Simulation summary

Task: estimate the hybrid DFT (HSE06) result for a Ga dangling bond (backed by two As and one O) with added F near the interface of Al2O3 on Ga-terminated GaAs(001) (0.7 Å into the GaAs from interface 1, the upper cation-terminated (001) face of GaAs against Al2O3) (remark: one site in one model; shallow levels aren't counted; a lower structure may be missing; the passivant also bonds to other atoms).
Answer: equilibrium defect charge state across the full band gap of GaAs 0.00 e